Calculated properties

Q: What does r2SCAN meta-GGA give for Pd$_{2}$AuGa (No. 123)?
A: The mean atomic volume is 15.2 Å³/atom.

Q: What does r2SCAN+U give for Cs2Mn(AsO4)(CO3) (P21/m)?
A: The mean atomic volume is 19.1 Å³/atom.